extra H atom at an interstitial site near the amorphous La2O3/amorphous SiO2 interface, 5.5 Å into amorphous La2O3 from interface 1, bonded to 1 La + 1 O at charge +2 and to 4 La at charge -1, E_F at the VBM of amorphous La2O3, vs H2 molecules
functional: HISS
remark: one site in one model; the H stays a proton, with its electrons on the stack's own atoms; not checked against measurements
E_f (q = 0): 1.10 eV

initially unpassivated NiAl(110) with nitrogen adsorbed to an areal density of 17.3 atoms/nm², surface area of 0.92 nm² per cell
functional: r²SCAN+rVV10
remark: a rebuilt layer, which a real surface needn't reach; from a provisional projection; r2SCAN+rVV10's magnetism here may be an artefact
ICOHP_avg,before of retained Ni–Al back bonds for surface Ni that ends up bonded to 1 added N: -1.30 eV

(10-10) face of beta-Si3N4 carrying 4.5 NH2 and 4.5 NH groups per square nanometer, etch step (*N)2SiF2 + HCl(g) → (*N)SiClF2 + *NH (HCl breaking the Si-N back bond; once the site has reacted with 1 HF), simulation cell of 1.32 nm²
functional: r²SCAN+rVV10
remark: the saddle covers only a later part of the step; so low a frequency is only rough
transition-state imaginary frequency ν‡ (lower limit): 61 cm⁻¹

F-43m InSb containing 9.0×10²⁰ cm⁻³ of Mg_In defects (6.25% of In sites), regular array of uncharged dopant atoms, r2SCAN+rVV10-optimized cell of the undoped host, spin-orbit effects omitted
functional: HSE06 on r²SCAN geometries
remark: not checked against measurements
ratio of doped to pristine band group velocity at the Fermi level, with supercell folding corrected for: 0.96
spectral weight of the band crossing E_F after unfolding: 97 %
Mg character of the band at the Fermi surface: 0.5 %
host band weight on the substitution site before doping (at the Fermi surface): 1.3 %

elementary step CH3CH(CH3)NCHCHNC(CH2)CH3* → CH3CH(CH3)NCH* + CH3C(CH2)NCH* over (Ni,Si)-terminated NiSi(010) indexed with b < a < c
functional: optB88-vdW//rev-vdW-DF2
remark: the same calculation in rev-vdW-DF2 missed its lab check; the saddle has no imaginary mode on a rigid slab
reaction barrier measured from the adsorbed reactant: 1.39 eV
E_TS − E(gas-phase reactant): -2.76 eV

SiHI2_ad on the Si termination of tetragonal WSi2(112) already bearing O adatoms at an areal density of 12.9 nm⁻², in-plane cell area 1.24 nm²
functional: rev-vdW-DF2
remark: the surface itself rearranges; may include a further rebuilding of the surface
Bader net charge Q_ads: -0.10 e
ΔΦ (after minus before adsorption): -0.32 eV
ω_max of the adsorbate (harmonic): 2152 cm⁻¹

amorphous In-Ga-Zn oxide (In:Ga:Zn = 1:3:6), O atom (bonded to 1 In, 1 Ga and 2 Zn; 3.36 Å from the defect) at interstitial H (charge -1; as a hydroxyl; nearest metals Zn at 2.3 Å, Zn at 2.4 Å, Ga at 2.6 Å, Zn at 2.6 Å and In at 3.0 Å)
functional: HSE06 on r²SCAN geometries
remark: such values missed their lab check; a learned potential made the glass; metals trap two of the electrons, and in HSE06 such forms are almost never as stable as charge +1; includes a lasting rearrangement of the glass
oxygen-17 quadrupolar coupling C_Q: 2.43 MHz

protonolysis reaction Nb(CH3O)F4(g) + CH3OH(g) → Nb(CH3O)2F3(g) + HF(g)
functional: ωB97X-D3(BJ)
Δ_rS(298 K, 1 bar): -22.9 J/(mol K)
change in zero-point energy on reaction: -5.7 kJ mol⁻¹

bare Au(111) substrate, ordered monolayer of the alkyne C6H10 (R-C≡CH → RCC* + ½ H2, R = butyl), 3.92 molecules per square nanometre, with 2 in the computational cell
functional: BEEF-vdW on rev-vdW-DF2 geometries
remark: not checked against measurements; without the herringbone reconstruction
reaction energy per molecule relative to the uncoated surface and gas-phase molecules (negative = favorable): 0.43 eV
substrate work function before coating: 5.39 eV

hexagonal La2O3, missing O atom adjacent to Ge on the La site (VO–GeLa), q = 0, S = 1/2, 4-fold coordinated O site with a mean La–O distance of 2.39 Å, approximate Cs symmetry
functional: HSE06 hybrid DFT
remark: this charge is never the stable one
combined contribution of all germanium atoms to the net spin magnetisation: 0.53 electrons
combined contribution of all lanthanum atoms to the net spin magnetisation: 0.19 electrons
combined contribution of all oxygen atoms to the net spin magnetisation: 0.28 electrons

bond scission in adsorbed CH3CH(CH3)OH yielding CH3CH(CH3)O* + H* on the Si/Ti-terminated (131) plane of the C54 polymorph of TiSi2 (Miller indices for a < b < c)
functional: harmonic transition-state theory on RPBE//rev-vdW-DF2
log10 of the forward rate constant in s⁻¹ at 200 °C: 8.6
log10 of the forward rate constant in s⁻¹ at 300 °C: 9.4
log10 of the forward rate constant in s⁻¹ at 400 °C: 9.9
log10 of the reverse rate constant in s⁻¹ at 300 °C, per site at unit coverages: 3.3
log10 of the reactive sticking probability at 300 °C: -0.9

gas-phase dissociative ionization e⁻ + Ni(allyl)(hfac) → Ni(allyl)⁺ + hfac + 2 e⁻, hfac: hexafluoroacetylacetonato
functional: r²SCAN-D4//ωB97X-D3(BJ)
remark: not checked against measurements
reaction threshold energy from thermochemistry at 0 K: 11.94 eV

zinc-blende SiC, Zn on the Si site (ZnSi), N↑ − N↓ equivalent to 2 μB at q = 0 and 1 μB at q = -1
functional: HSE06 hybrid DFT
remark: such values missed their lab check
PL FWHM (0 K, hole capture, initial charge -1): 0.32 eV

non-crystalline Ga-Zn oxide of metal composition Ga:Zn = 1:2, Zn atom (bonded to 4 O; 3.95 Å from the defect) at an O vacancy with one H 2.8 Å away (charge -1; as H on metal; the missing O was bonded to 3 Ga; the metals nearest to the vacant site are Ga at 1.5 Å, Ga at 1.6 Å, Ga at 2.5 Å, Zn at 3.3 Å and Zn at 3.7 Å)
functional: HSE06 on r²SCAN geometries
remark: such values missed their lab check; a learned potential made the glass; metals trap two of the electrons, and in HSE06 such forms are almost never as stable as charge +1
⁶⁷Zn quadrupolar coupling constant C_Q: 29.2 MHz

an O dangling bond (backed by one Hf) near the interface of amorphous HfO2 on monolayer WS2, 1.4 Å into the amorphous HfO2 from interface 1, total charge 0, reaction: O-H → bare O + H on a nearby anion
functional: HISS + transition-state theory with a kT/h prefactor
remark: one path at one site in one model; not checked against measurements
base-10 logarithm of the zero-point-corrected forward rate in s⁻¹ at 125 °C: 3.0
base-10 logarithm of the zero-point-corrected forward rate in s⁻¹ at 400 °C: 7.3

β-Ga2O3, Zn on the Ga site adjacent to S on the O site (ZnGa–SO), q = +1, sites: O (3 Ga at 1.84–1.94 Å) and Ga (6 O at 1.94–2.07 Å)
functional: r2SCAN meta-GGA
Bader partial charge q on one gallium atom lying 2.9 Å from the defect center: 1.79 e
Bader partial charge q on one oxygen atom lying 2.9 Å from the defect center: -1.16 e
O Bader charge (mean of 2 atoms, 3.1 Å from defect centre): -1.30 e
Bader partial charge q on one oxygen atom lying 3.3 Å from the defect center: -1.30 e
Bader partial charge q on one gallium atom lying 3.6 Å from the defect center: 1.90 e
Bader partial charge q on one oxygen atom lying 3.9 Å from the defect center: -1.30 e